Calculated properties

crystal	space group	system	method	frequency of the lowest Γ-point optical mode (negative values denote imaginary frequencies) [cm-1]
YLaTe3	P3m1	-	PBEsol	57.62
PtCoFe2	Pmmm	-	EAM (force field)	86.83
GaBP2	P-4m2	-	SevenNet-0 (machine-learned potential)	167.6
GaAg2BSi2	P-6m2	-	PET-OMAD-S (machine-learned potential)	-148.6
Ga3AlP2Sb2	Pmm2	-	SevenNet-0 (machine-learned potential)	46.92
indium(II) sulfide	-	2D sheet, biaxially strained in plane by -1.5%	PBEsol	40.47
vacancy-ordered double perovskite cesium chlorostannate	Fm-3m	(110) biaxial strain, ε∥ = -3%, ε⊥ = 0	PBE	37.71
HgCdTe2	P-4m2	-1% (100) biaxial strain	PBEsol	22.57